Relaxed structures from a DFT study of amorphous Ti36Al24N40; melt-quenched

They can include metastable forms, forms that only their symmetry keeps from distorting, and reference structures, such as a clean host or a free molecule. Many lattices were held, and may come from another functional. Learned potentials proposed many of the starting structures, and made any amorphous part.

A cell of the glass (34 Al, 56 N and 50 Ti atoms), relaxed in PBEsol with its volume free:
140
Lattice="11.8499 0 0 0 11.8499 0 0 0 11.8499" pbc="T T T"
Ti 4.568 0.421 0.378
N 6.587 0.522 0.435
Ti 11.784 1.938 0.525
Ti 0.665 7.857 0.502
Ti 4.122 9.481 0.5
Ti 1.717 10.842 0.51
Ti 8.663 0.516 0.572
Al 9.747 7.796 0.564
Ti 2.225 5.368 0.901
N 4.369 5.014 1.103
N 8.845 5.009 1.173
Ti 6.543 4.988 1.267
Al 4.608 6.925 1.293
N 11.102 9.239 1.347
Ti 11.068 5.319 1.403
Ti 7.064 8.013 1.377
Al 6.486 10.535 1.358
Ti 4.571 3.005 1.626
Ti 8.7 3.127 1.735
N 10.246 1.395 1.771
N 6.614 3.103 1.838
Al 2.214 1.196 1.907
Ti 11.465 11.581 1.986
Ti 9.198 9.992 2.087
N 0.762 6.755 2.238
N 8.9 7.935 2.285
N 4.334 1.191 2.358
Ti 6.462 1.207 2.409
N 7.87 11.474 2.382
N 1.586 11.254 2.523
Al 1.634 3.503 2.696
Al 8.664 6.053 2.803
Al 11.141 2.837 2.923
Ti 3.805 11.2 2.915
Al 2.395 7.448 3.046
Ti 10.97 7.868 2.967
Ti 3.708 5.125 3.173
Al 5.18 8.934 3.154
Ti 9.149 0.853 3.327
N 10.415 5.889 3.463
N 10.273 11.14 3.476
N 9.482 2.963 3.7
Al 6.105 6.516 3.66
Al 1.55 9.753 3.69
Ti 0.507 5.691 4.02
Al 6.848 11.006 4.034
Ti 8.234 8.529 4.146
Al 3.58 2.089 4.282
N 0.392 3.641 4.333
N 2.534 6.036 4.39
N 7.284 1.033 4.457
N 7.846 6.667 4.557
Al 5.379 3.99 4.735
Ti 7.954 2.935 4.828
N 10.173 8.631 4.815
Al 10.896 10.543 5.011
Al 2.197 0.022 5.196
N 7.739 10.107 5.417
N 0.903 10.415 5.44
Ti 10.427 3.624 5.528
Ti 9.804 6.585 5.463
Al 4.599 10.889 5.455
Ti 0.138 8.233 5.603
Al 5.816 1.538 5.808
Al 5.112 8.123 5.829
N 2.291 1.848 5.86
N 0.012 6.224 5.865
Ti 7.129 5.542 6.036
Ti 3.527 5.849 6.047
Ti 8.421 0.331 6.094
Ti 1.386 3.556 6.072
N 9.287 2.124 6.191
N 8.96 4.705 6.203
N 3.343 7.731 6.525
Ti 9.237 9.281 6.558
N 10.145 11.248 6.678
N 3.276 11.302 6.712
Ti 2.399 9.432 6.801
N 11.68 3.2 7.11
Al 6.7 10.042 7.072
Ti 10.849 1.288 7.288
N 2.271 4.923 7.269
Al 5.326 3.955 7.369
N 9.009 7.508 7.375
Ti 11.838 10.489 7.507
Al 2.474 0.952 7.576
Ti 8.171 3.263 7.581
Ti 0.845 6.512 7.625
N 0.656 8.515 7.603
N 0.735 0.446 7.89
N 6.981 4.881 7.909
Al 6.806 0.691 8.049
Ti 4.521 10.883 8.31
Ti 8.84 5.881 8.489
N 10.95 6.103 8.518
Ti 3.883 7.83 8.47
Al 11.124 4.162 8.631
Ti 10.695 8.269 8.657
Al 7.933 8.488 8.717
N 2.891 9.665 8.779
Ti 9.419 10.978 8.824
N 10.361 1.004 9.056
N 9.346 3.645 9.112
N 4.664 4.016 9.126
Ti 2.997 5.216 9.096
N 3.347 0.859 9.231
N 2.145 7.013 9.33
Ti 4.926 2.044 9.448
Al 6.086 5.518 9.434
N 11.278 10.334 9.352
N 6.87 1.832 9.626
N 7.302 6.976 9.595
Al 1.373 8.767 9.596
Ti 0.174 0.401 9.833
Ti 8.786 1.7 9.876
N 4.586 6.583 9.904
Al 2.985 11.02 10.216
Ti 6.615 11.532 10.446
Ti 11.022 6.291 10.528
Ti 5.805 8.332 10.534
N 0.698 2.214 10.559
N 11.56 8.22 10.56
N 4.869 10.535 10.644
N 8.801 11.435 10.691
Al 0.687 4.109 10.841
N 2.583 4.277 10.857
Ti 2.595 2.035 10.974
Al 3.132 7.328 11.015
Al 9.56 4.105 11.052
Al 4.509 4.364 11.12
N 6.555 4.681 11.129
Al 7.965 6.274 11.248
Al 8.202 9.569 11.185
Ti 10.764 10.107 11.297
N 4.589 2.444 11.456
N 2.224 9.066 11.468
Ti 6.659 2.487 11.588
N 8.757 2.483 11.679
N 0.557 5.841 11.771
N 11.751 11.74 11.824

A cell of the glass (34 Al, 56 N and 50 Ti atoms), relaxed in PBEsol with its volume free:
140
Lattice="11.9533 0 0 0 11.9533 0 0 0 11.9533" pbc="T T T"
Ti 10.864 5.252 0.046
Al 3.569 9.888 0.105
N 6.624 10.697 0.147
Al 4.26 5.191 0.225
N 9.334 9.246 0.204
Al 11.094 9.823 0.22
Ti 0.793 0 0.31
Ti 8.119 4.077 0.478
Ti 1.667 5.098 0.544
Al 3.121 2.984 0.55
Ti 8.577 7.377 0.632
Ti 6.445 0.757 0.683
N 6.974 2.64 0.918
N 4.491 1.771 0.989
N 2.623 11.331 1.022
N 8.821 0.307 1.102
N 6.4 7.388 1.092
N 11.584 1.374 1.179
Ti 8.218 10.471 1.212
N 0.139 4.016 1.338
N 10.427 6.821 1.275
Ti 10.365 3.018 1.813
Ti 4.386 7.672 1.94
N 11.501 10.351 2.035
Ti 1.592 9.849 2.143
Ti 6.648 5.863 2.247
Ti 3.752 0.396 2.325
Ti 1.059 2.373 2.308
Al 1.555 7.014 2.255
Al 9.437 5.532 2.369
Ti 5.697 2.672 2.452
Ti 10.352 0.443 2.557
Al 7.051 8.546 2.591
N 5.943 0.655 2.713
Al 3.468 4.988 2.702
Ti 10.917 8.129 2.66
N 2.671 8.25 3.042
Ti 0.184 4.885 3.107
N 4.914 6.117 3.264
N 5.318 8.944 3.298
N 9.403 1.968 3.421
N 2.462 1.247 3.466
N 0.216 6.847 3.597
Ti 5.974 10.885 3.607
N 4.211 3.575 3.68
Al 7.653 1.082 3.805
N 0.943 3.4 4.019
Al 8.601 3.639 3.966
Al 8.648 10.333 4.039
Ti 11.5 10.464 4.014
Ti 3.577 9.687 4.093
N 6.882 2.816 4.222
Al 8.292 6.899 4.238
N 1.554 10.308 4.342
N 11.542 0.544 4.48
Al 2.712 2.854 4.484
Al 5.534 7.379 4.549
Al 1.47 0.22 4.637
Ti 5.73 4.491 4.552
Ti 11.143 2.531 4.67
Ti 1.443 8.155 4.718
Al 10.84 6.387 4.916
N 4.976 10.999 5.304
Al 10.283 8.867 5.678
N 9.203 3.635 5.835
N 3.098 8.839 5.823
Al 10.149 11.938 5.793
N 1.596 6.566 5.995
Al 7.453 8.619 6.068
N 8.486 0.837 6.324
Ti 7.212 2.578 6.303
N 2.663 3.173 6.309
Al 8.176 5.255 6.317
Ti 6.685 11.863 6.315
N 2.114 0.35 6.38
Al 3.992 0.216 6.51
Al 4.766 9.499 6.546
N 11.714 2.772 6.551
N 6.365 4.429 6.604
N 5.392 1.506 6.744
Ti 1.862 10.205 6.675
Al 2.016 4.882 6.759
Ti 10.874 4.553 6.905
Al 1.413 1.961 7.075
Ti 4.554 3.381 7.12
Ti 5.406 6.151 7.126
Ti 2.96 7.416 7.161
Ti 9.82 2.246 7.339
Al 0.213 7.003 7.343
N 3.66 5.396 7.519
N 10.688 0.24 7.607
Al 9.329 7.32 7.687
N 3.752 10.703 7.726
N 4.874 8.014 7.794
N 0.615 5.11 8.031
Ti 10.866 10.265 7.968
Al 7.366 9.993 8.195
N 7.811 2.419 8.372
N 6.738 11.711 8.45
Ti 8.725 0.318 8.47
N 10.163 3.893 8.608
N 0.805 10.589 8.62
Ti 6.819 4.296 8.714
Ti 6.052 1.58 8.761
Ti 6.733 7.594 8.912
N 9.089 10.361 8.88
Ti 2.486 11.545 9.039
N 5.069 3.316 9.089
Al 1.446 8.774 9.081
Al 0.03 3.69 9.164
N 5.749 5.945 9.156
Ti 4.242 9.287 9.164
Ti 4.124 4.989 9.446
Ti 11.696 0.413 9.543
Al 2.369 2.261 9.597
N 6.276 9.377 9.651
N 9.798 1.24 9.809
Ti 1.23 6.053 9.843
Ti 9.066 3.078 9.942
Al 11.033 7.632 9.939
Al 8.895 5.981 10.103
Ti 8.853 9.068 10.299
Ti 5.832 11.21 10.331
N 3.815 10.916 10.428
N 1.508 0.851 10.642
N 7.444 4.311 10.62
N 5.704 1.149 10.746
N 7.711 7.471 10.735
N 0.402 4.563 10.808
N 2.875 5.653 10.839
Al 3.51 7.46 11.097
Ti 5.704 3.035 11.232
Ti 6.376 6.032 11.167
N 11.219 11.384 11.163
Ti 3.547 0.647 11.453
Ti 0.47 2.685 11.616
Ti 6.19 8.805 11.632
Ti 10.047 1.056 11.765
N 9.828 3.153 11.822
Al 0.89 7.908 11.903

A cell of the glass (34 Al, 56 N and 50 Ti atoms), relaxed in PBEsol with its volume free:
140
Lattice="11.9754 0 0 0 11.9754 0 0 0 11.9754" pbc="T T T"
N 9.229 0.914 0.062
Ti 10.484 4.564 0.14
Ti 11.716 8.515 0.055
Al 3.188 3.69 0.291
N 1.812 7.138 0.376
Al 4.336 9.692 0.485
Ti 7.5 1.715 0.624
Ti 0.931 1.791 0.739
Ti 4.565 0.439 0.828
Al 7.823 4.958 0.822
N 2.554 0.571 0.891
N 6.516 0.182 1.013
Ti 6.871 10.294 1.215
Ti 1.836 10.742 1.317
Al 5.971 7.765 1.388
Ti 10.133 1.963 1.476
N 9.179 3.761 1.484
Al 10.229 10.44 1.499
N 11.708 4.937 1.613
Ti 5.314 5.245 1.623
Al 0.372 6.634 1.624
N 8.674 9.134 1.563
Al 9.754 7.483 1.715
N 2.225 3.109 1.833
N 4.249 6.868 1.807
Ti 2.683 8.023 2.021
Al 5.412 2.778 2.182
N 8.417 1.295 2.606
N 11.912 1.944 2.616
Al 11.929 0.028 2.75
N 4.569 1.115 2.768
Ti 2.638 1.226 2.827
Al 0.154 9.037 2.75
Ti 0.598 3.835 2.867
Ti 9.98 5.029 2.949
Ti 7.897 3.225 3.01
Ti 6.517 0.555 3.103
Ti 3.322 3.989 3.341
Al 7.513 6.334 3.295
Al 5.06 9.609 3.266
N 6.785 10.502 3.313
Ti 8.287 9.139 3.522
Al 4.728 6.728 3.765
Al 1.359 6.778 4.035
Al 2.384 10.475 3.971
N 6.363 2.529 4.067
N 1.836 4.942 4.129
Ti 9.213 0.45 4.171
N 10.965 4.049 4.233
N 8.304 4.822 4.214
N 3.042 7.433 4.304
Al 10.551 7.285 4.544
N 11.462 0.073 4.588
N 2.612 0.387 4.637
Ti 11.186 2.149 4.58
Al 10.861 10.295 4.647
Ti 4.561 1.833 4.789
Ti 5.999 4.44 4.788
N 8.964 10.472 4.888
Ti 6.947 10.772 5.292
N 4.122 3.752 5.381
N 5.771 0.31 5.457
N 9.284 2.053 5.48
Ti 0.36 4.729 5.505
N 0.82 2.446 5.63
N 0.242 6.844 5.611
Ti 7.279 1.94 5.728
Ti 9.456 4.092 5.699
Ti 6.749 7.604 5.712
Ti 3.978 8.529 5.652
Ti 3.273 5.464 5.768
N 5.043 6.495 5.758
N 2.357 9.795 5.812
Al 0.915 0.497 5.863
Ti 0.739 8.673 6.155
N 5.967 9.31 6.164
Ti 3.647 11.584 6.168
Al 9.249 9.127 6.29
Ti 2.585 2.847 6.414
N 11.12 9.688 6.423
N 6.953 3.83 6.469
N 4.114 1.658 6.841
N 1.752 4.662 7.019
N 11 4.798 7.036
N 11.466 0.792 7.316
N 2.109 11.909 7.34
Al 5.809 0.638 7.434
Ti 5.221 3.357 7.409
Ti 0.137 2.993 7.491
Ti 9.73 1.658 7.618
N 7.082 6.858 7.595
Ti 0.572 6.179 7.704
Al 7.568 4.994 7.846
Ti 5.151 6.651 7.774
N 3.872 8.369 7.756
Al 5.237 9.647 7.829
Ti 10.661 10.987 7.904
N 1.246 8.164 7.962
N 8.909 9.852 8.024
Ti 2.481 9.951 7.974
N 4.549 11.311 8.145
Al 7.947 11.49 8.297
N 1.812 2.413 8.479
Ti 0.905 0.514 8.74
Ti 3.532 1.132 8.672
Ti 10.11 4.571 8.716
Ti 7.836 8.321 8.652
Ti 2.653 4.181 8.838
N 10.85 2.771 8.999
Al 2.846 7.302 9.01
N 0.142 10.598 9.061
N 9.389 0.425 9.182
N 6.267 9.304 9.253
N 4.373 3.191 9.373
Al 0.228 8.732 9.416
N 4.772 6.7 9.829
Al 5.274 4.826 10.036
Al 7.671 3.456 10.136
Al 10.898 6.667 10.15
Ti 0.5 2.908 10.234
Ti 5.897 11.036 10.25
Ti 9.853 2.01 10.471
Al 8.499 5.909 10.501
N 7.84 7.637 10.519
N 4.384 0.485 10.644
Al 5.973 8.047 10.626
N 0.841 0.937 10.743
Al 5.334 2.135 10.677
N 1.95 4.095 10.874
Ti 1.308 5.915 10.888
Ti 8.983 11.434 10.857
Ti 0.097 11.018 11.023
Al 2.583 11.937 11
Al 2.178 8.992 11.217
N 7.505 10.306 11.286
Al 8.794 8.857 11.598
N 10.326 10.122 11.555
Ti 3.851 6.746 11.678
N 4.569 4.894 11.837
N 11.224 2.727 11.857
